DFT results

Within r2SCAN+rVV10, amorphous Sb34As23Se43 (remark: a learned potential made the glass) is found to have an electronic dielectric constant of 12.8 and a static dielectric constant of 26.7.